First-principles data

Hf3N4 (I-43d) by DFT-PBEsol → computed largest energy gap near the Fermi level 1.818 eV, computed energy of the lowest unoccupied state relative to the highest occupied state 1.818 eV [lab value: Hf3N4 (cubic Th3P4 type, I-43d): band gap 1.8 eV (nearly direct; spectroscopy combined with theory, soft X-ray spectroscopy)]